Heusler Co2FeGe, Pd_Fe, 1 in 8
functional: r2SCAN
N(E) within ~0.4 eV of E_F: 0.317 states/eV per atom
net spin magnetization integrated over the cell: 44.46 Bohr magnetons
highest spin magnetic moment among all atomic sites: 3.141 Bohr magnetons

CF2Ti2 MXene, F_i^{0}, 35-atom cell
functional: r²SCAN+D3(BJ)
N(E) within ~0.4 eV of E_F: 0.308 states/eV per atom

AlC2Zr3 MAX phase (P63/mmc), Ta_Zr (3-fold site), 1 in 24
functional: HISS
N(E) within ~0.4 eV of E_F: 0.202 states/eV per atom

NiRh2S4 (I41/amd)
functional: r²SCAN+rVV10
N(E) within ~0.4 eV of E_F: 0.594 states/eV per atom

Ge2NbTaV (Pmc21)
functional: MS0
N(E) within ~0.4 eV of E_F: 0.566 states/eV per atom

A15 AlNb3, Re_Nb, 1 in 24
functional: PBEsol
N(E) within ~0.4 eV of E_F: 1.190 states/eV per atom

C3NbTi2 (P-3m1), H_i^{0}, 24-atom cell
functional: r2SCAN
N(E) within ~0.4 eV of E_F: 0.254 states/eV per atom

Ni3N (P6322), Co substituting for Ni, 1 in 18
functional: r2SCAN
N(E) within ~0.4 eV of E_F: 0.725 states/eV per atom

thiospinel Co2NiS4
functional: r²SCAN-L
N(E) within ~0.4 eV of E_F: 0.592 states/eV per atom

HfZr3Ti4N4 (Pm)
functional: vdW-DF3-opt2
N(E) within ~0.4 eV of E_F: 0.547 states/eV per atom

Al2LaPd4Zn (R-3m), Ga_Zn, 1 in 4
functional: PBEsol
N(E) within ~0.4 eV of E_F: 0.465 states/eV per atom

PdPtTi2 (Cmmm), V_Ti^{0}, 32-atom cell
functional: HSE06
N(E) within ~0.4 eV of E_F: 0.793 states/eV per atom

Pt3Cu2 (P4/m)
functional: AM05
N(E) within ~0.4 eV of E_F: 0.955 states/eV per atom

Co3FeNi3Pt (R-3m), Co_Pt^{0}, 32-atom cell
functional: PBEsol
N(E) within ~0.4 eV of E_F: 1.127 states/eV per atom
spin polarization ratio near the Fermi energy: -56.16 %
net spin magnetization integrated over the cell: 40.49 Bohr magnetons
highest spin magnetic moment among all atomic sites: 2.862 Bohr magnetons

AsGa2N (Pm), As_N^{0} (site 2 of 3), 24-atom cell
functional: HSE06
N(E) within ~0.4 eV of E_F: 0.045 states/eV per atom

Ba2CuO6W (I4/mmm), V_Ba^{0}, 30-atom cell
functional: PBEsol
remark: doubtful: the moment doesn't fit the electron count, so bands are partly filled on this k-mesh
N(E) within ~0.4 eV of E_F: 0.444 states/eV per atom
spin polarization ratio near the Fermi energy: -1.82 %
net spin magnetization integrated over the cell: 0.516 Bohr magnetons
highest spin magnetic moment among all atomic sites: 0.210 Bohr magnetons

In7Rh4Y3 (P-1), Rh_In^{0} (site 2 of 4), 28-atom cell
functional: HSE06
N(E) within ~0.4 eV of E_F: 0.458 states/eV per atom

A15 AlMo3 (Pm-3n), Pb_Al, 1 in 8
functional: r2SCAN
N(E) within ~0.4 eV of E_F: 0.453 states/eV per atom

InMgSc2 (Fm-3m), V_Mg^{0}, 32-atom cell
functional: HISS
N(E) within ~0.4 eV of E_F: 0.609 states/eV per atom

PtS3TeTi (P3m1), As_S (site 3 of 3), 16.7% As
functional: LDA
N(E) within ~0.4 eV of E_F: 0.501 states/eV per atom

ThSi2-type Si2Y (I41/amd), Ta_Y, 1 in 10
functional: PBEsol+SOC
N(E) within ~0.4 eV of E_F: 0.431 states/eV per atom

La3CoBi (I4/mcm), As substituting for Bi, 1 in 6
functional: PBEsol
N(E) within ~0.4 eV of E_F: 0.818 states/eV per atom

Pd5Ti3 (P4/mmm), In_Ti (next to 9 Pd and 5 Ti), 8.33% In
functional: HSE06
N(E) within ~0.4 eV of E_F: 0.435 states/eV per atom

Co3CuNbTa (Amm2), Mo_Ta, 1 in 6
functional: r²SCAN-L
N(E) within ~0.4 eV of E_F: 1.330 states/eV per atom